Calculated properties

r2SCAN meta-GGA run on Sc4As3S (Cmmm) (remark: without LO-TO splitting) finished: maximum zone-center phonon frequency (no LO-TO splitting) = 288 1/cm